When the (10-10) facet of trigonal Hf2Ni4ZnAl [#164] (slab thickness = 3.5 Å) is calculated with HSE06 hybrid DFT, the vacuum work function is 3.66 eV.